DFT results

According to DFT (r2SCAN), tetragonal Cu2BeGeS4 in I-4, No. 82 has an incompressibility of 89 GPa.